monoclinic ZrO<sub>2</sub>, Ti–vacancy defect pair (Ti<sub>Zr</sub>–Vac<sub>O</sub>), charge +1, spin 1/2, on the O site with 3 Zr at a mean 2.09 Å, about C1 symmetry, nucleus: Zr with 6 O at 2.00 to 2.25 Å, 3.59 Å from the atom with the most spin; HSE (remark: not checked against measurements); quadrupolar coupling constant of ⁹¹Zr -52.1 MHz; quadrupole asymmetry parameter 0.80
HfZrO4 (space group Pc), Al on Zr's site next to Ta on Hf's site, polar orthorhombic phase, Hf and Zr in alternate (001) planes, charge +1, spin 1/2, about C1 symmetry, nucleus: Zr with 7 O at 2.04 to 2.48 Å, 2.48 Å from the atom with the most spin; HSE (remark: not checked against measurements; a lower, rearranged state exists); quadrupolar coupling constant of ⁹¹Zr -38.7 MHz; quadrupole asymmetry parameter 0.54